DFT results

CoCuIn3 in P3m1 (+1% biaxial strain in the (11-20) plane) was studied in SevenNet-0 (machine-learned potential), where its energy relative to the unstrained cell equals 1.116 meV/atom and its mean in-plane stress, positive in tension equals 0.927 GPa.
Within r2SCAN+SOC, AgInTe2 in I-42d (-2.4% biaxial strain in the (100) plane) is found to have an energy relative to the unstrained cell of 5.147 meV/atom and a mean in-plane stress, positive in tension of -1.022 GPa.
SrAl4O7 in C2/c, no. 15 (+2% biaxial strain parallel to (001), zero out-of-plane strain) was studied in CHGNet 0.3.0+D3(BJ) (machine-learned potential), where its energy relative to the unstrained cell equals 6.840 meV/atom and its mean in-plane stress, positive in tension equals 3.964 GPa.
zinc-blende GaAs in F-43m, no. 216 (under +1.5% shear between [110] and [001]) was studied in PET-OMat-S (machine-learned potential), where its energy relative to the unstrained cell equals 0.883 meV/atom and its shear stress equals 0.759 GPa.
Within rigid-ion Morse (force field), Ruddlesden–Popper Sr4Ti3O10 (+1% biaxial strain parallel to (001), zero out-of-plane strain) is found to have an energy relative to the unstrained cell of 2.491 meV/atom and a mean in-plane stress, positive in tension of 3.019 GPa.
RbScO2 in P63/mmc, no. 194 (+2% strain along [1-100], no Poisson relaxation) was studied in r2SCAN meta-GGA, where its energy relative to the unstrained cell equals 3.984 meV/atom and its uniaxial stress, positive in tension equals 4.267 GPa.
Within PBEsol+D3, zinc-blende AlP in F-43m (+2% uniaxial strain along [110], other dimensions held) is found to have an energy relative to the unstrained cell of 3.827 meV/atom and a uniaxial stress, positive in tension of 3.062 GPa.
Within DFT (PBEsol), AgAlSe2 in P3m1, no. 156 (-0.75% uniaxial strain parallel to [1-100]) is found to have an energy relative to the unstrained cell of 0.314 meV/atom and a uniaxial stress, positive in tension of -0.628 GPa.
Within rVV10, HgB2C8N8 in P-3m1, no. 164 (biaxially strained by -1.5% in the (0001) plane) is found to have an energy relative to the unstrained cell of 0.907 meV/atom and a mean in-plane stress, positive in tension of -0.579 GPa.
KBa2BiO5 in Immm, no. 71 (-3% biaxial strain parallel to (010), zero out-of-plane strain) was studied in r2SCAN meta-GGA, where its energy relative to the unstrained cell equals 23.76 meV/atom and its mean in-plane stress, positive in tension equals -7.223 GPa.
Ba3As2P4N8O6 in P-1, no. 2 (+1.2% uniaxial strain parallel to [001]) was studied in r2SCAN meta-GGA, where its energy relative to the unstrained cell equals 0.982 meV/atom and its uniaxial stress, positive in tension equals 1.892 GPa.
Within r2SCAN meta-GGA, BeZn3Te4 in P-43m, no. 215 (biaxially strained by +0.75% in the (111) plane) is found to have an energy relative to the unstrained cell of 1.073 meV/atom and a mean in-plane stress, positive in tension of 0.834 GPa.
Within DFT-LDA, Sn2O3 in C2/m, no. 12 (biaxially strained by -2% in the (001) plane) is found to have an energy relative to the unstrained cell of 5.542 meV/atom and a mean in-plane stress, positive in tension of -3.150 GPa.
Within EAM (force field), CoPt4Ni in P4/mmm, no. 123 (+2.25% strain along [100], no Poisson relaxation) is found to have an energy relative to the unstrained cell of 7.399 meV/atom and a uniaxial stress, positive in tension of 7.566 GPa.
MgCd2S3 in P-3m1, no. 164 (-1.5% biaxial strain parallel to (0001), zero out-of-plane strain) was studied in DFT-LDA, where its energy relative to the unstrained cell equals 5.558 meV/atom and its mean in-plane stress, positive in tension equals -3.300 GPa.
InAuNiSn in P3m1, no. 156 (+1.5% biaxial strain parallel to (11-20), zero out-of-plane strain) was studied in HSE06 hybrid DFT (remark: doubtful), where its energy relative to the unstrained cell equals 6.225 meV/atom.